Computed values

- Si diffusion along the fcc-Al (001) Σ5 twist grain boundary: RPBE (remark: the same calculation in r2SCAN missed its lab check) ΔE_seg (reference: most stable solute site in bulk Al, negative = segregation favored) -0.20 eV